At the hybrid DFT (HSE06) level, a Se dopant on an O site (Se(O)) in cubic In2O3 (charge +1, spin 1/2, about C1 symmetry, nucleus: In with 5 O at 2.09 to 2.24 Å and 1 Se at 2.90 Å, 2.9 Å from the atom with the most spin) (remark: this charge is never the stable one; the sign means little, as η is near 1) shows an e²Qq/h of ¹¹⁵In of 137 MHz and an asymmetry parameter of the electric-field-gradient (EFG) tensor of 0.91.